Simulation summary

When NiLaO$_6$Cl (#149) is calculated with CHGNet 0.3.0 (machine-learned potential) (remark: not the ground state), the frequency of the lowest Γ-point optical mode (negative values denote imaginary frequencies) is 86.40 cm^-1.

When WAs (#129) (at the lattice parameters of WSi) is calculated with SCAN, the density of states within about 0.2 eV of the Fermi energy is 0.392 states/eV per atom and the ⟨v$_F$⟩ is 7.249 10⁵ m/s.

When InVHf$_2$ (#123) is calculated with r2SCAN+rVV10, the atomic volume is 19 Å³/atom.

When SnCdPb$_2$Te$_4$ (#74) (Imma chemical order, 62% hetero-pairs) is calculated with r2SCAN, the E$_f$ is -0.4 eV/atom.

When BeMg3S4 (I-42m) is calculated with PBEsol, the stiffness matrix element C13 is 56.96 GPa, the stiffness matrix element C33 is 83.33 GPa, the stiffness matrix element C44 is 35.23 GPa, the polycrystalline Poisson's ratio ν (Hill average) is 0.335, the speed of sound (longitudinal, polycrystalline) is 6.777 km/s and the S-wave velocity of the polycrystalline material is 3.379 km/s.

We ran PBEsol+DMFT on Co$_6$TiTa (#25) ((001) in-plane biaxial strain of +2%) and found that its computed band-gap energy is 0.0 eV.

When AlIn$_5$P$_4$Sb$_2$ (#25) is calculated with r2SCAN, the cell parameter a is 4.261 angstrom, the cell parameter along the b axis is 12.87 angstrom, the c is 6.048 angstrom, the theoretical density is 4.850 g/cm3 and the mean nearest-neighbour distance is 2.560 angstrom.

When C$_4$H$_6$P$_{10}$ (#14) is calculated with r2SCAN (remark: doubtful: it includes the strain energy of another functional's geometry), the E$_f$ is 0.3 eV/atom.